DFT results

Crystal  Symmetry  System  Theory  Remark  Result
HfSiO  P4/nmm  -  PBE  doubtful  N(E) within ~0.2 eV of E_F 0.137 states/eV per atom
wurtzite SiGe  P63mc  (10-10) surface, 10.1 Å film, hydrogen-capped  PBE  -  E_vac − E_CBM 3.58 eV
Hf2 Mg1 O5 (010)  Cmcm  d_slab = 10.4 Å  PBEsol  -  ionization potential (IP) 7.12 eV
C2 Si1 Zr1  R3m  -  PBEsol  -  length of lattice vector a 3.291 Å; c-axis lattice parameter 67.27 Å